* Ge dangling bond back-bonded to three Ge atoms near the GeO₂/Ge(001) interface, 0.9 Å into the Ge from interface 1, total charge +1, reaction: Ge-H + H in a bond of the channel → bare Ge + H2: DFT (r2SCAN) (remark: one path at one site in one model; an end point may not be fully relaxed; the reactants have a lower arrangement; a lower spin state wasn't relaxed; not checked against measurements) energy of the initial state with respect to a lone neutral dangling bond, a free H₂ molecule and a hole at the Ge VBM 0.46 eV
* clean Si(001)-2×1 with one C atom just underneath the site, reaction GeH4(g) → GeH3* + H* (dissociative adsorption) at the two atoms of one dimer (bare Si and bare Si), 2.36 nm² cell: transition-state theory on RPBE//r²SCAN+rVV10 (remark: r2SCAN+rVV10 missed its lab check on barriers; a barrierless path may exist) base-10 logarithm of the per-site rate (s⁻¹, per free site) of barrier crossing from the gas at 1 Torr and 400 °C 0.3, base-10 logarithm of the per-site rate (s⁻¹, per free site) of barrier crossing from the gas at 1 Torr and 600 °C 1.0, base-10 logarithm of the per-site rate (s⁻¹, per free site) of barrier crossing from the gas at 1 Torr and 800 °C 1.5, base-10 logarithm of the per-site rate (s⁻¹, per free site) of barrier crossing from the gas at 1 Torr and 1000 °C 1.8
* aluminum nitride, nitrogen-site arsenic (As_{N}), neutral: PBEsol (partly with r²SCAN force constants) + T-matrix (remark: not checked against measurements) phonon frequency at the scattering resonance 3.7 THz
* sixth transition state in the aqueous cleavage of the Si-N bond of Si(NHSiH3)F2-NHSiH3 (a cluster model of silicon nitride) by water (helped by H3PO4), 3 further explicit waters, etchant at 1 mol/L, associative path; at this point: Si-O breaks and 3 H transfers: B3LYP-D4/C-PCM Si–N distance to the leaving group 1.911 Å, imaginary frequency magnitude 46 1/cm